First-principles data

Calculations on Rh replacing W in Ba3W2O9 (barium tungsten oxide) in R-3c, No. 167 (site fraction 1/4) with optPBE-vdW yield a total spin moment ms of the cell of 3 μ_B and a highest spin moment of any atom of 1.266 μ_B. With GGA-PBEsol, we obtain for the (110) facet of FeCoPt intermetallic in I4mm, No. 107 (film 5.7 angstroms in thickness) a calculated VBM–CBM gap of 0.00 eV. With PET-MAD-S 1.6 (machine-learned potential), we obtain for a neutral Ru antisite on the P site in Sc6RuP2 (scandium ruthenium phosphide) in P31m, No. 157 (pure-element reservoirs, 27-atom supercell) a formation energy of 2.81 eV. Calculations on the (110) facet of Rb2NaRuF6 (rubidium sodium ruthenium fluoride) in Fm-3m, No. 225 (film 9.0 angstroms in thickness) with GGA-PBEsol yield a magnetic moment per atom of 0.10 Bohr magnetons per atom. With MS1, we obtain for Cd replacing Tl (site 1 of 2) in Tl6SBr4 in P4/mnc, No. 128 (site fraction 1/24) a calculated widest band gap in the vicinity of the Fermi level of 0.831 eV and a calculated energy separation between the highest filled and lowest empty states of 0.342 eV. Calculations on PtPdAgGa intermetallic in P4mm, No. 99 with r²SCAN yield a cell parameter a of 2.915 Å and a lattice parameter c of 7.200 Å. Calculations on a (100)-oriented film of MgScHf intermetallic (approx. thickness 8 Å, Zn instead of the outermost Mg) with r²SCAN yield a workfunction of 3.49 eV. Calculations on Ti5Ge (titanium germanide) in Cmmm, No. 65 with r²SCAN yield a cell parameter a of 3.938 Å, a lattice constant b of 13.03 Å, a lattice parameter c of 3.846 Å, a theoretical density of 5.252 g/cm³, a mean nearest-neighbour (NN) spacing of 2.753 Å and a mean Ge–neighbor distance (12 nearest neighbors) of 2.857 Å. With r²SCAN, we obtain for the (10-10) surface of Sr2Cu3Al6 in P-62m (6.7 Å film) a mean nearest-neighbour (NN) spacing of 2.570 Å, an extent of the slab's atomic coordinates along the surface normal of 4.694 Å and a minimum distance between any two atoms of 2.336 Å. Calculations on ordered Cd0.4Zn0.6Se0.2S0.2Te0.6 in Cm, No. 8 with r²SCAN yield an effective mass of electrons of 0.12 m_0. With HSE, we obtain for a neutral Te vacancy (site 1 of 5) in ordered Mg0.8Cd0.2Te in R3m, No. 160 (supercell of 30 atoms) a calculated widest band gap in the vicinity of the Fermi level of 2.111 eV and a calculated energy separation between the highest filled and lowest empty states of 2.111 eV. With PET-MAD-S 1.6+D3(BJ) (machine-learned potential), we obtain for Cs3H2F in Immm a Voigt–Reuss–Hill shear modulus of 8.14 GPa, a Young's modulus (Voigt–Reuss–Hill average) of 20.30 GPa, a Poisson's ratio (Voigt–Reuss–Hill average) of 0.246, a polycrystalline longitudinal sound velocity of 2.472 km s⁻¹, a transverse wave speed cT in a polycrystalline solid of 1.434 km s⁻¹ and an elastic Debye temperature θD of 153.6 K. With LDA, we obtain for KIrTeSe in C2/m, No. 12 (remark: doubtful: it includes the strain energy of another functional's geometry) an energy relative to the composition-weighted average of KIrTe2 and KIrSe2 in their R-3m forms of 26.18 meV/atom. Calculations on the (010) surface of Ca2PbSnO6 in P21/c (11.6 Å film) with GGA-PBEsol yield an E_vac − E_CBM of 5.23 eV. Calculations on Nb5W4 intermetallic in I4/mmm, No. 139 with SevenNet-l3i5 (machine-learned potential) yield a V/N of 17.3 A^3/atom. Calculations on a neutral Nb vacancy (site 2 of 2) in ZrNb2N3 (zirconium niobium nitride) in R32, No. 155 (pure-element reservoirs, 48-atom supercell) with r²SCAN yield a formation energy of 1.05 eV.